Simulation summary

diiron boride (I4/mcm), v_{B}⁰ defect, 24-atom cell / PBEsol / average outward displacement of the defect's nearest neighbors: -0.015 Å / maximum displacement of a host atom from its unrelaxed position: 0.044 Å